formula & case & method & remark & result \\
\hline
amorphous InGaZnO$_4$ quenched at 3 K/ps & O atom (neighbours Ga at 1.94 Å (which has 5 O), Zn at 2.06 Å (4 O), In at 2.25 Å (5 O), In at 2.31 Å (5 O); 2.73 Å from the defect) at an O vacancy holding one H (charge +1; as H on metal; the missing O was bonded to 3 In and 1 Zn; nearest metals Zn at 2.0 Å, In at 2.0 Å, In at 2.7 Å, In at 3.1 Å and Ga at 3.3 Å) & r2SCAN & such values missed their lab check; a learned potential made the glass & NQCC C_Q for ¹⁷O -2.95 MHz; asymmetry parameter η of the electric field gradient tensor 0.63 \\
amorphous In-Zn oxide (In:Zn = 1:5) & O atom (bonded to 1 In and 3 Zn; 2.95 Å from the defect) at an O vacancy holding one H (charge -1; as H on metal; the missing O was bonded to 4 Zn; nearest metals Zn at 1.8 Å, Zn at 1.9 Å, Zn at 2.2 Å, Zn at 2.8 Å and Zn at 3.4 Å) & HSE06 on r²SCAN geometries & such values missed their lab check; a learned potential made the glass; it may ionize in a larger cell; metals trap two of the electrons, and in HSE06 such forms are almost never as stable as charge +1 & NQCC C_Q for ¹⁷O -2.71 MHz \\
amorphous 3:1:1 indium-gallium-zinc oxide & O atom (bonded to 3 In and 1 Ga; 3.31 Å from the defect) at interstitial H (charge -1; as H on metal; nearest metals Ga at 1.6 Å, Ga at 2.1 Å, Ga at 3.1 Å, In at 3.2 Å and In at 3.2 Å) & HSE06 on r²SCAN geometries & such values missed their lab check; a learned potential made the glass; usually not the lowest form at this charge & NQCC C_Q for ¹⁷O 2.92 MHz \\
amorphous InZnO_x (In/Zn = 1/1) & O atom (bonded to 4 In at 2.14 to 2.36 Å), defect-free, quenched sample 1 & r2SCAN & such values missed their lab check; a learned potential made the glass & NQCC C_Q for ¹⁷O 2.76 MHz; asymmetry parameter η of the electric field gradient tensor 0.47 \\
amorphous 5:1:6 indium-gallium-zinc oxide & O atom (neighbours Ga at 1.85 Å (which has 4 O), Zn at 2.03 Å (4 O), In at 2.12 Å (5 O); 3.22 Å from the defect) at an O vacancy (charge 0; the missing O was bonded to 3 In; nearest metals In at 1.3 Å, In at 2.2 Å, In at 3.0 Å, Zn at 3.3 Å and In at 3.3 Å) & r2SCAN & such values missed their lab check; a learned potential made the glass; includes a lasting rearrangement of the glass & NQCC C_Q for ¹⁷O 5.57 MHz; asymmetry parameter η of the electric field gradient tensor 0.14 \\
amorphous Ga-Zn oxide (Ga:Zn = 5:1) & O atom (bonded to 2 Ga and 1 Zn at 1.89 to 1.91 Å), defect-free, quenched sample 1 & r2SCAN & such values missed their lab check; a learned potential made the glass & NQCC C_Q for ¹⁷O 4.20 MHz; asymmetry parameter η of the electric field gradient tensor 0.53 \\
amorphous 1:1:2 indium-gallium-zinc oxide & O atom (bonded to 2 In, 1 Ga and 1 Zn at 1.93 to 2.30 Å), defect-free, quenched sample 5 & r²SCAN with semicore states & such values missed their lab check; a learned potential made the glass & NQCC C_Q for ¹⁷O -2.17 MHz \\
amorphous 2:1:1 indium-gallium-zinc oxide & O atom (bonded to 2 In, 1 Ga and 1 Zn; 2.60 Å from the defect) at interstitial H (charge -1; as a hydroxyl; nearest metals In at 2.7 Å, In at 2.8 Å, In at 2.9 Å, Ga at 2.9 Å and Ga at 2.9 Å) & HSE06 on r²SCAN geometries & such values missed their lab check; a learned potential made the glass; metals trap two of the electrons, and in HSE06 such forms are almost never as stable as charge +1; includes a lasting rearrangement of the glass & NQCC C_Q for ¹⁷O -1.39 MHz \\
amorphous 3:1:2 indium-gallium-zinc oxide & O atom (bonded to 2 In, 1 Ga and 1 Zn; 3.30 Å from the defect) at an O vacancy holding one H (charge -1; as H on metal; the missing O was bonded to 3 In and 1 Zn; nearest metals In at 1.7 Å, In at 2.1 Å, In at 2.5 Å, In at 2.7 Å and Zn at 3.7 Å) & r2SCAN & such values missed their lab check; a learned potential made the glass; it may ionize in a larger cell; metals trap two of the electrons, and in HSE06 such forms are almost never as stable as charge +1 & NQCC C_Q for ¹⁷O 3.18 MHz; asymmetry parameter η of the electric field gradient tensor 0.63 \\
amorphous 3:2:1 indium-gallium-zinc oxide & O atom (bonded to 3 In and 1 Ga; 3.30 Å from the defect) at an O vacancy (charge 0; the missing O was bonded to 2 In and 2 Ga; nearest metals In at 1.9 Å, Ga at 2.2 Å, In at 2.3 Å, Ga at 2.4 Å and In at 2.9 Å) & LAK on r²SCAN geometries & such values missed their lab check; a learned potential made the glass & NQCC C_Q for ¹⁷O 1.87 MHz \\
amorphous In-Zn oxide (In:Zn = 1:2) & O atom (bonded to 1 In and 3 Zn; 3.72 Å from the defect) at an O vacancy (charge +2; the missing O was bonded to 1 In and 3 Zn; nearest metals Zn at 2.0 Å, Zn at 2.2 Å, In at 2.4 Å, Zn at 2.7 Å and Zn at 3.3 Å) & HSE06 on r²SCAN geometries & such values missed their lab check; a learned potential made the glass; includes a lasting rearrangement of the glass & NQCC C_Q for ¹⁷O -2.23 MHz \\
amorphous 4:1:1 indium-gallium-zinc oxide & O atom (bonded to 1 In and 3 Zn at 1.96 to 2.35 Å), defect-free, quenched sample 3 & HSE06 on r²SCAN geometries & such values missed their lab check; a learned potential made the glass & NQCC C_Q for ¹⁷O 1.81 MHz \\
amorphous 1:2:1 indium-gallium-zinc oxide & O atom (bonded to 4 In; 3.19 Å from the defect) at an O vacancy holding one H (charge +1; as H on metal; the missing O was bonded to 1 In, 2 Ga and 1 Zn; nearest metals Ga at 1.8 Å, In at 2.0 Å, Ga at 2.5 Å, Zn at 2.6 Å and Ga at 3.7 Å) & LAK on r²SCAN geometries & such values missed their lab check; a learned potential made the glass & NQCC C_Q for ¹⁷O 1.55 MHz \\
amorphous In-Ga-Zn oxide (In:Ga:Zn = 2:1:2) & O atom (bonded to 3 In and 1 Zn; 3.04 Å from the defect) at an O vacancy (charge 0; the missing O was bonded to 3 In and 1 Ga; nearest metals Ga at 1.8 Å, In at 2.0 Å, In at 2.4 Å, In at 2.5 Å and Ga at 3.5 Å) & LAK on r²SCAN geometries & such values missed their lab check; a learned potential made the glass & NQCC C_Q for ¹⁷O 2.91 MHz \\
amorphous In-Zn oxide (In:Zn = 2:1) & O atom (bonded to 2 In and 1 Zn; 3.60 Å from the defect) at an O vacancy (charge +2; the missing O was bonded to 3 In and 1 Zn; nearest metals In at 2.1 Å, In at 2.2 Å, Zn at 2.3 Å, In at 2.7 Å and Zn at 3.2 Å) & HSE06 on r²SCAN geometries & such values missed their lab check; a learned potential made the glass; includes a lasting rearrangement of the glass; the sign means little, as η is near 1 & NQCC C_Q for ¹⁷O -5.15 MHz \\
amorphous 1:1:4 indium-gallium-zinc oxide & O atom (bonded to 1 In and 3 Zn; 3.38 Å from the defect) at interstitial H (charge -1; as a hydroxyl; nearest metals Zn at 2.2 Å, Zn at 2.4 Å, Zn at 2.4 Å, Ga at 2.6 Å and In at 2.9 Å) & r2SCAN & such values missed their lab check; a learned potential made the glass; it may ionize in a larger cell; metals trap two of the electrons, and in HSE06 such forms are almost never as stable as charge +1; the sign means little, as η is near 1 & NQCC C_Q for ¹⁷O 2.95 MHz; asymmetry parameter η of the electric field gradient tensor 0.96 \\
In$_2$O$_3$ with an amorphous structure & O atom (bonded to 4 In; 3.28 Å from the defect) at an O vacancy (charge 0; the missing O was bonded to 4 In; nearest metals In at 1.6 Å, In at 1.8 Å, In at 2.2 Å, In at 2.5 Å and In at 3.6 Å) & r2SCAN & such values missed their lab check; a learned potential made the glass & NQCC C_Q for ¹⁷O 3.49 MHz; asymmetry parameter η of the electric field gradient tensor 0.43 \\
amorphous GaZnO_x (Ga/Zn = 1/1) & O atom (bonded to 2 Ga and 1 Zn; 3.18 Å from the defect) at an O vacancy (charge 0; the missing O was bonded to 2 Ga and 1 Zn; nearest metals Zn at 1.6 Å, Ga at 1.6 Å, Ga at 2.7 Å, Zn at 3.7 Å and Ga at 3.7 Å) & r2SCAN & such values missed their lab check; a learned potential made the glass & NQCC C_Q for ¹⁷O 5.65 MHz; asymmetry parameter η of the electric field gradient tensor 0.24 \\
amorphous In-Ga-Zn oxide (In:Ga:Zn = 4:2:3) & O atom (bonded to 1 In and 3 Zn at 1.99 to 2.11 Å), defect-free, quenched sample 6 & HSE06 on r²SCAN geometries & such values missed their lab check; a learned potential made the glass & NQCC C_Q for ¹⁷O 1.79 MHz \\
amorphous GaZnO_x (Ga/Zn = 1/5) & O atom (bonded to 1 Ga and 2 Zn; 2.51 Å from the defect) at interstitial H (charge -1; as H on metal; nearest metals Zn at 1.6 Å, Zn at 1.8 Å, Zn at 2.6 Å, Ga at 2.9 Å and Zn at 3.2 Å) & LAK on r²SCAN geometries & such values missed their lab check; a learned potential made the glass; usually not the lowest form at this charge & NQCC C_Q for ¹⁷O 4.14 MHz \\
amorphous 1:3:2 indium-gallium-zinc oxide & O atom (bonded to 1 In, 1 Ga and 1 Zn; 3.82 Å from the defect) at interstitial H (charge +1; as a hydroxyl; nearest metals Ga at 2.4 Å, Zn at 2.5 Å, Zn at 2.8 Å, Zn at 2.9 Å and Zn at 2.9 Å) & r2SCAN & such values missed their lab check; a learned potential made the glass & NQCC C_Q for ¹⁷O 5.38 MHz; asymmetry parameter η of the electric field gradient tensor 0.24 \\
amorphous In-Ga oxide (In:Ga = 1:1) & O atom (bonded to 2 In and 1 Ga at 1.84 to 2.38 Å), defect-free, quenched sample 3 & HSE06 on r²SCAN geometries & such values missed their lab check; a learned potential made the glass & NQCC C_Q for ¹⁷O 5.80 MHz \\
amorphous 10:1:1 indium-gallium-zinc oxide & O atom (bonded to 4 In; 2.98 Å from the defect) at an O vacancy (charge +2; the missing O was bonded to 3 In and 1 Zn; nearest metals Zn at 2.1 Å, In at 2.2 Å, In at 2.3 Å, In at 2.3 Å and Ga at 3.4 Å) & LAK on r²SCAN geometries & such values missed their lab check; a learned potential made the glass & NQCC C_Q for ¹⁷O -1.76 MHz \\